First-principles data

SrLaCa2Au4Ga4 (space group C2/m); BLYP (remark: doubtful: it includes the strain energy of another functional's geometry); energy of mixing from SrCaAu2Ga2 and LaCaAu2Ga2 in the P-3m1 structure 4.350 meV/atom